DFT results

## Ge2MgO7Zr in C2, neutral oxygen vacancy (site 3 of 4), supercell size: 33 atoms
PBEsol results
calculated largest energy gap near the Fermi level: 3.405 eV
calculated E_gap (HOMO-LUMO): 3.405 eV